Formula	Space group	Theory	Result
Re3P4	C2/m	r2SCAN	absorption cross section per unit volume of a small sphere in water from 400 to 700 nm 9.1 μm²/μm³; absorption cross section per unit volume of a small sphere in water from 700 to 1350 nm 4.9 μm²/μm³
Pd2Y3Si4	C2/m	r2SCAN	single-crystal elastic constant C11 161 GPa; single-crystal elastic constant C12 87.9 GPa; single-crystal elastic constant C13 66.2 GPa; single-crystal elastic constant C22 190 GPa; single-crystal elastic constant C23 90.9 GPa; single-crystal elastic constant C33 175 GPa
Hf4MoC3N2	R-3m	r2SCAN	optical dielectric constant (real part, 633 nm) -6.8; imaginary part of the dielectric function at 633 nm 10
KIn5S8	C2/m	r2SCAN	In–S nearest-neighbor distance 2.44 Å; K–S nearest-neighbor distance 3.30 Å
La2Pd3PtSi4	P-4m2	r2SCAN	zz component of the La electric-field-gradient tensor in its principal axis system 2.72 ×10²¹ V/m²; asymmetry parameter of the electric field gradient at La 0.51; modulus of the lanthanum nuclear quadrupole coupling e²Qq/h 13.5 MHz; highest ν_NQR(La) 2.82 MHz
Tl2MnCl4	P21/m	r2SCAN+U+rVV10	cell volume per atom 28.8 Å3/atom
Al2Pt3La	Cmcm	r2SCAN	formation energy per atom -1.16 eV atom⁻¹
CuPtRhTi	F-43m	r2SCAN	ε_2 at 3 eV excluding the intraband (Drude) term 27; ε_2 at 5 eV excluding the intraband (Drude) term 8.8
Zr2Br3Cl3	P-62m	r2SCAN+rVV10	modulus of the bromine nuclear quadrupole coupling e²Qq/h 82.4 MHz; highest ν_NQR(Br) 43.1 MHz; zz component of the Cl electric-field-gradient tensor in its principal axis system -3.74 ×10²¹ V/m²; asymmetry parameter of the electric field gradient at Cl 0.46; modulus of the chlorine nuclear quadrupole coupling e²Qq/h 7.38 MHz; highest ν_NQR(Cl) 3.82 MHz
C11H13NO3S	P-1	r2SCAN+rVV10	number of 2p electrons per carbon atom in filled states 2.7; centroid of the occupied C 2p PDOS (E_VBM = 0) -4.66 eV; number of 1s electrons per hydrogen atom in filled states 0.7; centroid of the occupied H 1s PDOS (E_VBM = 0) -5.28 eV; number of 2p electrons per oxygen atom in filled states 4.3; centroid of the occupied O 2p PDOS (E_VBM = 0) -4.16 eV
Al10Rh2Mg	Cmcm	r2SCAN	optical dielectric constant (real part, 633 nm) 0.76; imaginary part of the dielectric function at 633 nm 40
Fe8Nb3Mg	R3m	r2SCAN	on-site magnetic moment m_Mg -0.13 μB
Tl2HgTe	R-3m	r2SCAN+rVV10	Hg–Tl nearest-neighbor distance 3.22 Å; Tl–Te nearest-neighbor distance 3.28 Å
CaPb2SnBr8	P2/m	r2SCAN + SOC	valence-band spin splitting 0.00 meV; k-linear spin-splitting coefficient of the valence band 0.00 eV Å; SOC-induced conduction-band spin splitting 0.00 meV; SOC-induced spin-splitting parameter α (conduction band) 0.00 eV Å
RuTa5	P4/mmm	r2SCAN	single-crystal elastic constant C11 329 GPa; single-crystal elastic constant C12 190 GPa; single-crystal elastic constant C13 169 GPa; single-crystal elastic constant C33 313 GPa; single-crystal elastic constant C44 96.9 GPa; single-crystal elastic constant C66 88.8 GPa
Y2SrS3	Immm	r2SCAN	formation energy per atom -2.28 eV atom⁻¹